DFT results

We ran DFT-r2SCAN on CsRb₂InBr₃Cl [Pm, No. 6] and found that its mean distance from Br to its 6 nearest neighbours is 3.468 Å and its mean distance from Cl to its 6 nearest neighbours is 3.401 Å.
When Na₄AuIBrCl [P2/m, No. 10] is calculated with DFT-r2SCAN, the mean distance from Br to its 6 nearest neighbours is 2.980 Å and the mean distance from I to its 6 nearest neighbours is 3.140 Å.
When Cs₄AuBr₂Cl [P2/m, No. 10] is calculated with DFT-r2SCAN, the mean distance from Br to its 6 nearest neighbours is 3.645 Å.
We ran DFT-HSE06 on Rb₂KInIBr₃ [Pm, No. 6] and found that its mean distance from Br to its 6 nearest neighbours is 3.451 Å and its mean distance from I to its 6 nearest neighbours is 3.557 Å.
When TlIn₄I₂Br₃ [Imm2, No. 44] is calculated with DFT-PBEsol, the mean distance from Br to its 6 nearest neighbours is 3.285 Å.
We ran DFT-r2SCAN on Cs3K3BrCl2I3 [Cm] and found that its mean distance from Br to its 6 nearest neighbours is 3.491 Å and its mean distance from Cl to its 6 nearest neighbours is 3.406 Å.